{"formula": "KSr2RuO5(010)", "sg": "Immm", "case": "d_slab = 9.1 Å", "xc": "MACE-MPA-0 (machine-learned potential)", "remark": "not the ground state", "surface energy [J m⁻²]": 0.9}
{"formula": "TiCuAl(11-20)", "sg": "P-6m2", "case": "d_slab = 4.2 Å", "xc": "HSEsol", "calculated energy band gap [eV]": 0.0}